First-principles data

* silver tetrachlorogallate (space group Cmcm): r2SCAN net spin moment 0.00 μ_B/atom
* KTlF₄ (potassium thallium fluoride) (space group P3₁21): HSE06 calculated direct band gap 4.61 eV, calculated E_g^SOC 4.56 eV, calculated density 5.15 g/cc, energy relative to competing phases 33 meV per atom; vs experiment: KTlF4 (P31): density 5.65 g/cm³ (measured density)